PBEsol gives RbNaO in F-43m a refractive index at 193 nm of 1.086, an extinction coefficient at 193 nm of 0.380, a long-wavelength refractive index (mean over directions) of 1.878 and a birefringence (extraordinary less ordinary index) of 0.000.
PBEsol gives CaNbO3 in R-3c a refractive index at 193 nm of 1.720 and an extinction coefficient at 193 nm of 1.193.
PBEsol gives NaInF2Cl2 in P4/mmm a refractive index at 193 nm of 1.674, an extinction coefficient at 193 nm of 0.484, a long-wavelength refractive index (mean over directions) of 1.609 and a birefringence (extraordinary less ordinary index) of 0.185.
PBEsol gives SrNbO3 in R-3c a refractive index at 193 nm of 1.645 and an extinction coefficient at 193 nm of 1.129.